HfZr2PdNiCuAl3 [Pm] by rVV10 (remark: doubtful: it includes the strain energy of another functional's geometry) -> mixing energy relative to Zr3PdNiCuAl3 and Hf3PdNiCuAl3 in the P-6 structure -0.649 meV per atom